First-principles data

1. 4H-carborundum (P63mc, no. 186), Cl–Sc complex (Cl(C)–Sc(Si)), 4H polytype, charge +1, spin 1/2, on the quasi-cubic site of C and the quasi-cubic site of Si, about Cs symmetry, nucleus: Cl with 3 Si at 2.24 to 2.53 Å and 1 Sc at 2.49 Å, part of the defect, 2.53 Å from the atom with the most spin: PBEsol on HSE06 geometries net unpaired spin inside the atomic Voronoi polyhedron 0.024 electrons
2. baddeleyite-type hafnium(IV) oxide, Sc–Ta complex (Sc(Hf)–Ta(Hf)), charge -1, spin 1/2, about C1 symmetry, nucleus: Hf with 7 O at 2.01 to 2.27 Å, 4.01 Å from the atom with the most spin: r2SCAN on HSE06 geometries net unpaired spin inside the atomic Voronoi polyhedron 0.004 electrons